Computed values

- wurtzite AlN [P63mc], interstitial C, charge +3, spin 1/2, about C3v symmetry, nucleus: Al with 4 N at 1.81 to 1.94 Å and 1 C at 2.24 Å, 2.24 Å from the atom with the most spin, mean of 3 alike: HSE06 (remark: this charge is never the stable one; a lower, rearranged state exists; the isotropic part lacks core polarization) principal ²⁷Al hyperfine value (smallest in size) 0.58 MHz, principal ²⁷Al hyperfine value (middle in size) 1.29 MHz, principal ²⁷Al hyperfine value (largest in size) 2.19 MHz
- sapphire (aluminum oxide), gallium incorporated on the aluminum sublattice, charge -1, spin 1/2, about C3 symmetry, nucleus: Al with 6 O at 1.85 to 1.99 Å, 4.92 Å from the atom with the most spin, mean of 3 alike: HSE06 (remark: this charge is never the stable one; the isotropic part lacks core polarization) principal ²⁷Al hyperfine value (smallest in size) 5.24 MHz, principal ²⁷Al hyperfine value (middle in size) 5.26 MHz, principal ²⁷Al hyperfine value (largest in size) 5.83 MHz